Simulation summary

With DFT-r2SCAN, we obtain for Ti3WAl4 in C2/m an average distance from the W site to its 12 nearest neighbors of 2.804 Å.